DFT results

compound & symmetry & case & theory & remark & result \\
\hline
BSG (Si30B8O72, B:Si = 4:15) & - & reaction B-O + NH3 → B-NH2 + H-O of one molecule with one B-O bond, at one 1.36 Å bond between the attacked B (bonded to 3 O) and the leaving O (bonded to 1 B and 1 Si, bond angle 141°), selected for its low transition state & PBE0-D3(BJ) on r2SCAN+rVV10 geometries & the glass is a bond-switching model & calculated E_LUMO − E_HOMO at Γ for the starting cell without the molecule 8.24 eV; calculated band gap Eg of the simulation cell (Γ point, pre-reactive complex) 7.73 eV; calculated Eg(Γ) at the transition state 7.33 eV; calculated HOMO–LUMO gap of the product cell at Γ 7.43 eV \\
bixbyite indium oxide & Ia-3, no. 206 & Si_In center, charge +1, on the In site with 6 O at 2.18 Å, atom: O with 1 Si at 1.86 Å and 3 In at 2.22 to 2.31 Å, 1.9 Å from the defect & DFT-r2SCAN & - & net Bader charge on O in the ground state -1.40 e; change in O Bader charge relative to the perfect crystal -0.11 e \\
gas-phase dissociative ionization e⁻ + Ni(MeCp)H → Ni(MeCp) + H⁺ + 2 e⁻ & - & - & r2SCAN-D4//ωB97X-D3(BJ) & not checked against measurements & thermodynamic threshold energy at 0 K 16.81 eV \\
amorphous phase of In-Ga-Zn-O with 1:1:2 cation stoichiometry & - & Zn atom (bonded to 5 O; 3.68 Å from the defect) at interstitial H (charge -1; as H on metal; nearest metals Zn at 1.7 Å, Zn at 1.7 Å, Zn at 2.7 Å, In at 2.9 Å and Zn at 3.0 Å) & DFT-r2SCAN & not checked against measurements; a learned potential made the glass; usually not the lowest form at this charge; without the cell's charged background, about 0.2 eV higher per unit of positive charge; with the core hole its sign may differ & initial-state Zn 1s binding energy relative to the average for zinc in the defect-free film -0.03 eV; initial-state Zn 1s core-level binding energy shift relative to the same atom in the defect-free structure -0.13 eV \\
Mo(CO)6* fragmentation step giving Mo(CO)5* + CO* on an Mo(111) slab & - & - & rev-vdW-DF2 & - & dTS(Mo-C), breaking bond 2.49 Å; imaginary frequency of the transition state (magnitude, rigid slab) 43 cm⁻¹; total net Bader charge of the adsorbed species in the TS geometry -3.22 e; ΔE_ZPE‡ for the forward reaction -0.01 eV \\
clean (001) surface of C54-TiSi2 & - & reaction MoCl5 → MoCl5* (between the inhibitors) at a full inhibitor layer of butylphosphonic acid (bound by BuPO3H2 → PC4H10O3* + H*; 3.8 per nm²), slab cell with a surface area of 1.57 nm² & r2SCAN+rVV10 & not checked against measurements; the slab has a lower form; the top may be a constrained point on the way into the layer & transition-state energy referenced to the reactants at infinite separation -1.54 eV \\
van der Waals stack of 4 MoS2 monolayers in AbA/CaC/BcB/CbC registry & - & site order: bottom to top, uppercase = anion & DFT (LDA) & not checked against measurements; the LDA lacks long-range dispersion & interlayer binding energy per interface 12.73 meV Å⁻² \\
first intermediate in the aqueous cleavage of the Si-N bond of SiF3-NHSiH3 (a cluster model of silicon nitride) by HF with acetic acid & - & 3 further explicit waters, etchant at 1 mol/L, its parts already together, associative path; at this point: adduct & ωB97M-V/SMD//B3LYP-D4 & - & WBI(Si–N_leaving) 0.79; IAO net charge q(Si) of the central atom 1.99 e; intrinsic atomic orbital (IAO) charge of the departing nitrogen -1.20 e \\
cubic copper & Fm-3m, no. 225 & under equibiaxial tensile strain in the (110) plane, relaxed along the normal & DFT-PBEsol & past the first instability in r2SCAN & in-plane Cauchy stress (σ1 + σ2)/2 under 8% biaxial strain 17.8 GPa; in-plane Cauchy stress (σ1 + σ2)/2 under 10% biaxial strain 20.4 GPa; in-plane Cauchy stress (σ1 + σ2)/2 under 12% biaxial strain 22.5 GPa; in-plane Cauchy stress (σ1 + σ2)/2 under 14% biaxial strain 24.0 GPa; in-plane Cauchy stress (σ1 + σ2)/2 under 16% biaxial strain 25.0 GPa; in-plane Cauchy stress (σ1 + σ2)/2 under 18% biaxial strain 25.6 GPa \\
aqueous cleavage of the Ga-O bond of Ga(OH)2(H2O)-OSn(OH)3 (a cluster model of an oxide of In, Ga, Zn or Sn, such as IGZO or ITO) by F⁻ & - & 3 extra explicit H2O, [etchant] = 1 M, incoming ligand coordinates to the metal first & ωB97M-V/C-PCM//B3LYP-D4 & this method missed its lab check; the change with temperature is unreliable; the metal has fewer neighbors than in many solids, so may react far more easily than its film; the metal may hold too few waters; ωB97M-V's barriers on metals are below measured ones; forms with a further bridge, which can be much lower, were left out & log10 of the reaction rate per bond in 1/s from the Eyring equation at 80 °C with 1 M etchant 9.4 \\
a-Al2O3 with a surface OH coverage of 7.2 per nm² & - & reaction Si(nBu)(OH)3 → C4H11O3Si* + H* (by O-H scission; Si(nBu)(OH)3 = butyltrihydroxysilane), slab cell with a surface area of 1.11 nm² & optB88-vdW//r2SCAN+rVV10 & not checked against measurements; one patch of a glass that a learned potential made; the slab has a lower form & energy of the adsorbed products relative to the separated reactants -1.65 eV \\
reaction of HCl with GeH2(GeH3)2 in water to give GeH2Cl(GeH3) and GeH4 & - & pure water as a continuum only, non-dissociated solutes at 1 mol/L & LC-ωPBE-D3(BJ)/SMD//B3LYP-D4 & checked against only a few measurements & ΔG_rxn at 25 °C -38.8 kJ mol⁻¹ \\
wurtzite Zn0.67Mg0.33O with Sr on 4.17% of the cation sites & - & stress-free, one quasi-random Zn30Mg16Sr2O48 cell & r2SCAN+rVV10 & - & volume per cation 23.99 Å³; c/a axial ratio 1.582; mean wurtzite internal parameter u 0.3853 \\
the aqueous cleavage of the Al-O bond of Al(OH)2(H2O)-OAl(OH)2(H2O) (a cluster model of Al2O3) by acetic acid & - & 3 further explicit waters, etchant at 1 mol/L, a path on which the metal first binds the new group & r2SCAN-D4/SMD//B3LYP-D4 & this method missed its lab check; includes the metal's uptake of water; the metal may hold too few waters; forms with a further bridge, which can be much lower, were left out & relative Gibbs energy of the pre-reactive complex (25 °C, separated reactants as zero) -17.2 kJ mol⁻¹; G(TS1) − G(separated reactants) for Al–O bond formation with H transfer at 25 °C 3.7 kJ mol⁻¹; ΔG(INT) relative to isolated reactants (bond unbroken, new metal-bound group other than H₂O, T = 25 °C) -43.7 kJ mol⁻¹; Gibbs free energy change ΔG on going from the separated reactants to the second TS (Al–O scission) at 25 °C 8.5 kJ mol⁻¹; product-complex free energy at 25 °C, referenced to the free reactants -18.9 kJ mol⁻¹ \\
MoO(OH)* → Mo(OH)* + O* on the Mo/N-terminated β-Mo2N(001) surface & - & - & harmonic transition-state theory on RPBE//rev-vdW-DF2 & - & log10 of the rate constant of the forward reaction in s⁻¹ at 200 °C -2.5; log10 of the rate constant of the forward reaction in s⁻¹ at 300 °C 0.4; log10 of the rate constant of the forward reaction in s⁻¹ at 400 °C 2.5; log10 of the reverse rate coefficient in s⁻¹ per surface site at 300 °C, for unit coverages of the reacting species 10.2 \\
OH-terminated α-quartz SiO2(0001) (9.7 geminal OH per nm²) after uptake of 2.8 HCl per nm² & - & A = 1.44 nm² per surface cell & HSE06//r2SCAN+rVV10 & - & E_HOMO of the slab (vs. vacuum level) -9.20 eV; conduction band edge position of the slab vs. vacuum -2.08 eV \\
SiGe oxide etching by OH⁻(aq) (cluster SiF3-OGe(OH)3, Si-O bond broken) & - & associative attack at 1 molar etchant, with 3 more water molecules included explicitly & ωB97M-V/C-PCM//B3LYP-D4 & this method missed its lab check & Gibbs energy of the third reaction intermediate (adduct) minus the summed Gibbs energies of the individual reactants at 25 °C -57.1 kJ mol⁻¹; product-complex free energy at 25 °C, referenced to the free reactants -86.5 kJ mol⁻¹ \\
amorphous In-Ga-Zn oxide (In:Ga:Zn = 5:1:3) & - & O atom (bonded to 2 Ga and 2 Zn; 3.51 Å from the defect) at an O vacancy holding one H (charge +1; as H on metal; the missing O was bonded to 1 Ga and 2 Zn; nearest metals Ga at 1.9 Å, Zn at 2.0 Å, Zn at 2.3 Å, In at 3.0 Å and Ga at 3.4 Å) & DFT-r2SCAN & such values missed their lab check; a learned potential made the glass & ¹⁷O quadrupolar coupling constant C_Q 3.19 MHz; η (EFG) 0.82 \\
InGaZnO4 (amorphous, quench rate = 270 K/ps) & - & O atom (bonded to 1 In and 2 Ga; 3.13 Å from the defect) at an O vacancy (charge 0; the missing O was bonded to 2 In and 1 Ga; nearest metals In at 1.0 Å, In at 2.2 Å, Ga at 2.9 Å, Ga at 3.4 Å and Zn at 3.7 Å) & HSE06 on r2SCAN geometries & such values missed their lab check; a learned potential made the glass; the structure isn't a minimum in HSE06 & ¹⁷O quadrupolar coupling constant C_Q 5.54 MHz \\
indium zinc oxide (amorphous, 2 In per 1 Zn) & - & In atom (bonded to 6 O; 3.84 Å from the defect) at interstitial H (charge +1; as a hydroxyl; nearest metals Zn at 2.3 Å, In at 2.6 Å, In at 2.6 Å, Zn at 2.6 Å and In at 2.9 Å) & LAK on r2SCAN geometries & such values missed their lab check, which had only other elements; a learned potential made the glass & nuclear quadrupole interaction constant C_Q(¹¹⁵In) 124 MHz \\
clean silver (111) surface & - & ordered monolayer of the thiol C6H5F9S (R-SH → RS* + ½ H2, R = 1H,1H,2H,2H-perfluorohexyl), Γ = 2.32 molecules nm⁻², 1/cell & BEEF-vdW on rev-vdW-DF2 geometries & this kind of calculation missed its lab check; without the metal adatoms that real thiolates bind; such changes were mostly too negative & work function shift ΔΦ on coating 0.39 eV \\
adsorbed cyclo[CH(SiH3)CHCHCHCH] on the Ni-terminated δ-Ni2Si(100) surface (axes b < a < c) & - & - & RPBE//rev-vdW-DF2 & the same calculation in rev-vdW-DF2 missed its lab check on binding energies & Gibbs adsorption energy within the harmonic approximation at 200 °C and 10 Pa -0.10 eV; Gibbs adsorption energy within the harmonic approximation at 300 °C and 10 Pa 0.21 eV; Gibbs adsorption energy within the harmonic approximation at 400 °C and 10 Pa 0.52 eV \\
vacant O site near the boundary between non-crystalline Al2O3 and non-crystalline InGaZnO4 & - & a-InGaZnO4, 3.8 Å from interface 1, 3-Ga-bonded site, EF at a-InGaZnO4 VBM, chemical potential from the O2 molecule & DFT-HSE06 & one site in one model; not checked against measurements & formation energy, charge state 0 4.35 eV \\
β-Si3N4(0001) (6.0 NH2/nm², 6.0 NH/nm²) & - & C atom (in C8H8O2Ru; bonded to H, 2 C and Ru; C-C 1.43 to 1.51 Å, C-Ru 2.23 Å; one of 2 alike) of the adsorbed product of the step Ru(chd)(CO)3 → Ru(chd)(CO)2* + CO (chd = 1,3-cyclohexadiene), surface coverage 0.67 nm⁻² & r2SCAN+rVV10 & the product may have lower forms & C–H bond length 1.09 Å; height z (z = 0 at the top heavy atom of the adsorbate-free surface) 2.8 Å \\
CH(ads) layer on MoSi2(110) (tetragonal phase, Mo/Si-term.) & - & lateral cell area: 1.25 nm² & rev-vdW-DF2 & not checked against measurements; the surface itself rearranges; may be far too high, as forms that rebuild the surface were set aside & ΔEf per adsorbate at 9.6 nm^-2 vs. CH4(g) and H2(g), mean 1.60 eV \\
monoclinic hafnium oxide & P21/c, no. 14 & Al_Hf–H_i pair, charge +1, spin 1/2, about C1 symmetry, nucleus: Al with 6 O at 1.87 to 2.18 Å, part of the defect, 2.93 Å from the atom with the most spin & r2SCAN on HSE06 geometries & a lower, rearranged state exists & e²qQ/h of ²⁷Al 6.62 MHz; N↑ − N↓ in the atom's Voronoi cell -0.003 electrons \\
polar orthorhombic (Pca21) HfO2 with La on 12.5% of the cation sites, Ge on 6.25% of the cation sites and compensating vacancies on 3.12% of the O sites & - & stress-free, one quasi-random Hf26La4Ge2O62 cell & DFT-r2SCAN & not checked against measurements; the polar phase is strongly distorted; the cell is held, and may deform if free & ε∞ (mean) 4.57 \\
Ru(0001), with a quarter layer of O in hcp hollows (2×2) & - & surface Ru atom (bonded to 9 Ru, and to I and Hf of the adsorbate; 1.1 Å below the adsorbate-free surface's top heavy atom; one of 2 alike) beside intact adsorbed HfI4, coverage 0.99 per nm² & RPBE ΔSCF on r2SCAN+rVV10 geometries & its lab check passed, but had no case like this; partly dissociated, with a bond stretched by over 18%; a bond of the surface opens & Ru 3d5/2 BE (vs. EF, one-point calibration to experiment) 279.73 eV; Ru 3d5/2 CLS relative to the substrate component -0.26 eV \\
gaseous Rh(OAc) & - & name: (acetato)rhodium & CCSD(T)//ωB97X-D3(BJ) & not checked against measurements & vertical IE 8.52 eV; adiabatic ionisation potential (AIP) 7.83 eV; vertical electron affinity EA_v 0.94 eV \\
ZrF4 (β polymorph), (100) surface & - & ligand transfer F* + SiCl4 → Cl* + SiFCl3, which hands Cl to a top Zr atom (originally bonded to 6 F), A = 1.54 nm² per surface cell & HSE06-D3(BJ)//r2SCAN+rVV10 & r2SCAN+rVV10 missed its lab check on barriers & activation energy from the adsorbed state 0.88 eV; energy of the TS referenced to the separated reactants 0.33 eV; reverse barrier height referenced to the adsorbed products 0.98 eV; largest cumulative energy rise from any state to a later one on the reaction and desorption pathway 0.88 eV \\
gas-phase ion-pair formation e⁻ + SnMe3(OH) → SnMe2(OH)⁺ + CH3⁻ + e⁻ & - & - & PBE0-D3(BJ)//ωB97X-D3(BJ) & not checked against measurements & thermodynamic threshold energy at 0 K 9.51 eV \\
bare Co(0001) surface & - & O atom (in OH; bonded to H, and to 3 Co of the surface) of reacted MeSO3H (split into CH3O2S (on Co) and OH (on Co)), surface coverage 1.19 nm⁻² & r2SCAN ΔSCF on r2SCAN+rVV10 geometries & its lab check passed, but had no case like this; other products may be lower & O 1s BE (vs. EF, one-point calibration to experiment) 531.62 eV \\